Calculated properties

KBiZr2O6 [Pmm2, no. 25]
functional: PBE
remark: doubtful
average electron effective mass: 1.34 mₑ

Zn2SSe [P-4m2], -0.75% biaxial strain in the (110) plane
functional: GLLB-SC
average electron effective mass: 0.15 mₑ